{"formula": "zinc platinum oxide Zn₂PtO₄", "sg": "Imma", "xc": "r2SCAN", "(∂E_g/∂T)_V at T ≈ 300 K (fixed cell, r²SCAN phonons) [meV/K]": -0.309}
{"formula": "calcium aluminum carbide CaAl₂C₂", "sg": "P3̄m1", "xc": "r2SCAN", "(∂E_g/∂T)_V at T ≈ 300 K (fixed cell, r²SCAN phonons) [meV/K]": -0.127}
{"formula": "YSbO₄", "sg": "P2/c", "xc": "r2SCAN", "(∂E_g/∂T)_V at T ≈ 300 K (fixed cell, r²SCAN phonons) [meV/K]": -0.929}
{"formula": "Ag₂ZnSnS₄ (silver zinc tin sulfide)", "sg": "I4̄", "xc": "r2SCAN", "(∂E_g/∂T)_V at T ≈ 300 K (fixed cell, r²SCAN phonons) [meV/K]": -0.09}